DFT results

ZrIrAs(100) slab (Imm2), 8.3 Å slab
functional: DFT (PBEsol)
density of states N(E) averaged over approximately E_F ± 0.2 eV: 0.512 states/eV per atom